| Formula | Symmetry | Method | Remark | Result |
|---|---|---|---|---|
| rhombohedral zirconium vanadium nitride ZrV2N3 | R32 | SCAN+rVV10 | doubtful: it includes the strain energy of another functional's geometry | formation energy per atom -1.42 eV/atom |
| rhombohedral LiLuSTe | R-3m | LDA | - | electron band mass 0.73 m_e |
| W4Mo | P-1 | optB86b-vdW | - | DOS near E_F (about ±0.4 eV) 0.526 states/eV per atom |
| Cs2PbH4 | I4/mmm | PET-MAD-S 1.6+D3(BJ) (machine-learned potential) | without LO-TO splitting | highest Γ-point phonon frequency 987 1/cm |